{"formula": "SrLaCrO4", "sg": "I4mm", "xc": "r²SCAN+U and HSE06", "total (electronic + ionic) dielectric constant": 21.0}